First-principles data

Crystal, Case, Functional, Remark, Ru 3d5/2 core-level binding energy relative to E_F (calibrated against one experimental peak) [eV], ΔE_B(Ru 3d5/2) relative to the substrate line [eV]
Ru(0001) surface with a 1/4 ML p(2×2) oxygen adlayer in hcp hollow sites, "surface Ru atom (bonded to O and 9 Ru, and to N of the adsorbate; 0.9 Å below the adsorbate-free surface's top heavy atom; one of 2 alike) beside intact adsorbed Hf(NEtMe)4, coverage 0.57 per nm²", RPBE ΔSCF on r2SCAN+rVV10 geometries, "its lab check passed, but had no case like this", 280.12, 0.12